{"compound": "zircon-type YCrO₄", "method": "B3LYP", "remark": "in its own antiferromagnetic order", "net spin moment [Bohr magnetons per atom]": 0.00}